Calculated properties

ThSi2-type barium digermanide
functional: revTPSS
formation energy per atom: -0.6 eV atom⁻¹

rocksalt europium monosulfide
functional: optB88-vdW
formation energy per atom: -2.3 eV atom⁻¹
experiment: formation enthalpy = -443.5 kJ/mol (rock-salt, 298 K)

TmIn3 (Pm-3m)
functional: rev-vdW-DF2
formation energy per atom: -0.4 eV atom⁻¹

AuCl3 (P21/c)
functional: BLYP
remark: it relaxed far from the starting structure
formation energy per atom: -0.4 eV atom⁻¹
experiment: formation enthalpy = -118 kJ/mol (298 K)

NaCl-type silver monofluoride
functional: BLYP
formation energy per atom: -1.1 eV atom⁻¹
experiment: formation enthalpy = -48.5 kcal/mol (NaCl type, 298 K)

L12 Mn3Ir (Pm-3m)
functional: GGA-PBEsol
formation energy per atom: -0.1 eV atom⁻¹

Cu2RbS4V (Ama2)
functional: LDA
formation energy per atom: -0.9 eV atom⁻¹

AsNb2Rb3Se11 (Cc)
functional: r²SCAN+D4
formation energy per atom: -0.9 eV atom⁻¹